DFT results

Compound & Space group & Case & Method & Average phonon thermal conductivity at 300 K from Boltzmann transport with an ML potential [W m⁻¹ K⁻¹] & κ$_{ph}$ at 300 K along the most thermally conductive direction, from the BTE using a machine learning potential (MLP) [W m⁻¹ K⁻¹] & Lowest principal lattice thermal conductivity (LTC) at 300 K from a phonon BTE calculation with a machine learning potential (MLP) [W m⁻¹ K⁻¹] & κ$_{L}$,max/κ$_{L}$,min at 300 K (MLIP, BTE) & Directionally averaged lattice thermal conductivity κ$_{L}$ of the isotopically pure crystal at 300 K from the phonon BTE with an ML potential [W m⁻¹ K⁻¹] & Mean frequency-normalised phonon linewidth at 300 K from MLIP-based Boltzmann transport [%] & experiment \\
\hline
LaCdPO & R$\bar{3}$m & temperature: 300 & Boltzmann equation in PET-MAD, on a structure that the potential relaxed and DFT didn't & 4.20 & 4.85 & 2.92 & 1.66 & 4.25 & 2.65 & - \\
MnRh$_{2}$O$_{4}$ & Fd$\bar{3}$m & temperature: 300 & Boltzmann equation in PET-OMat, on a structure that the potential relaxed and DFT didn't & 32.35 & 32.35 & 32.35 & 1.00 & 32.39 & 0.37 & - \\
RbAgIn$_{2}$Se$_{4}$ & R$\bar{3}$m & temperature: 300 & Boltzmann equation in PET-MAD, on a structure that the potential relaxed and DFT didn't & 0.83 & 0.97 & 0.56 & 1.72 & 0.83 & 7.49 & - \\
Mg$_{3}$NiO$_{4}$ & Pm$\bar{3}$m & temperature: 300 & Boltzmann equation in PET-OMat, on a structure that the potential relaxed and DFT didn't & 26.98 & 26.98 & 26.98 & 1.00 & 28.18 & 1.20 & - \\
TiTaRu$_{4}$GaGe & P4/mmm & temperature: 300 & Boltzmann equation in PET-MAD, on a structure that the potential relaxed and DFT didn't & 17.86 & 18.55 & 16.48 & 1.13 & 21.44 & 0.31 & - \\
AgMg$_{4}$V$_{3}$O$_{12}$ & I$\bar{4}$2d & temperature: 300 & Boltzmann equation in PET-MAD, on a structure that the potential relaxed and DFT didn't & 3.22 & 3.55 & 2.56 & 1.38 & 3.23 & 2.28 & - \\
CaScHf$_{2}$Ni$_{2}$CuSn$_{2}$Sb$_{2}$ & R3m & temperature: 300 & Boltzmann equation in PET-MAD, on a structure that the potential relaxed and DFT didn't & 4.02 & 5.02 & 2.03 & 2.47 & 4.06 & 0.95 & - \\
LiCuO$_{2}$ & C2/m & temperature: 300 & Boltzmann equation in PET-MAD, on a structure that the potential relaxed and DFT didn't & 13.27 & 29.68 & 4.15 & 7.15 & 13.40 & 4.12 & - \\
AgAl3Sb2Te2 & P-4m2 & temperature: 300 & Boltzmann equation in PET-MAD, on a structure that the potential relaxed and DFT didn't & 4.70 & 5.68 & 2.74 & 2.07 & 4.76 & 1.07 & - \\
RbBiS2 & C2/c & temperature: 300 & Boltzmann equation in PET-MAD, on a structure that the potential relaxed and DFT didn't & 0.84 & 1.32 & 0.55 & 2.40 & 0.84 & 5.12 & - \\
LiVRuGe & F$\bar{4}$3m & temperature: 300 & Boltzmann equation in PET-MAD, on a structure that the potential relaxed and DFT didn't & 18.55 & 18.55 & 18.55 & 1.00 & 20.31 & 0.50 & - \\
ordered In$_{0.5}$Ga$_{0.5}$As & I$\bar{4}$2d & temperature: 300 & Boltzmann equation in PET-MAD, on a structure that the potential relaxed and DFT didn't & 15.78 & 16.28 & 14.79 & 1.10 & 15.84 & 0.82 & In0.5Ga0.5As (alloy, F-43m): thermal conductivity 0.05 W/(cm K) (polycrystal, lattice part, minimum of the alloy series) \\